Computed values

crystal	space group	case	theory	remark	result
hexagonal WN(10-12)/trigonal CaMg2Sb2(0001) interface	-	-	r²SCAN+rVV10 with HSE06 band edges	this method failed a lab check: a barrier's change between two metals on one substrate	electron injection barrier 0.172 eV; hole injection barrier 1.00 eV
L21 Co2MnGe(110)/orthorhombic HfGeTe4(010) interface	-	-	r²SCAN+rVV10 with HSE06 band edges	this method failed a lab check: a barrier's change between two metals on one substrate	electron injection barrier 0.776 eV; hole injection barrier -0.124 eV
R-3m LiPb(11-20) on Pm-3m KZnF3(110), fit 2	-	-	r²SCAN+rVV10	-	closest atomic contact across the interface 1.73 Å; dipole potential step across the interface 0.198 eV
I4/mmm In(001) on Pm-3m Mg3NF3(100)	-	-	r²SCAN+rVV10	-	closest atomic contact across the interface 2.47 Å; dipole potential step across the interface 1.45 eV
orthorhombic Sb2Se3(100)/cubic AlP(100) heterointerface	-	-	r²SCAN+rVV10 with HSE06 band edges	-	ΔEv (Sb2Se3 relative to AlP) 0.361 eV; ΔEc (Sb2Se3 relative to AlP) -0.563 eV
luzonite Ga3AlAs4	P-43m	(110) surface	r²SCAN	-	surface energy σ 0.8 J/m^2
rhombohedral NY2	R-3m	(10-14) facet	r²SCAN	-	workfunction 2.8 eV
LiCu2Sn	P63/mmc	-	r²SCAN	-	r²SCAN work of adhesion Wad with MgO(001) 0.27 J/m^2; interfacial excess energy per unit area in contact with MgO(001) at the r²SCAN level 1.76 J/m^2; r2SCAN wetting ratio Wa/Wc on MgO(001) substrates 0.15